first TS on the Y–O cleavage pathway for F⁻ attack on the Y2O3 model cluster Y(OH)F(H2O)-OY(OH)2(H2O) in aqueous solution, 3 further explicit waters, etchant at 1 mol/L, a path on which the metal first binds the new group; at this point: Y-F forms | ωB97M-V/SMD//B3LYP-D4 | Wiberg bond index (WBI) for the Y-O bond to the departing group: 0.41 | Wiberg bond index (WBI) for the incipient Y–F bond: 0.11
second intermediate of Y-O bond breaking in the aqueous etching of Y2O3 by H3PO4 (modeled with the Y(OH)2(H2O)-OY(OH)2(H2O) cluster), 3 further explicit waters, etchant at 1 mol/L, a path on which the metal first binds the new group; at this point: with the bond whole and a new group other than water on the metal | ωB97M-V/SMD//B3LYP-D4 | Wiberg bond index (WBI) for the Y-O bond to the departing group: 0.26 | charge of the departing O atom in the intrinsic atomic orbital basis: -0.67 e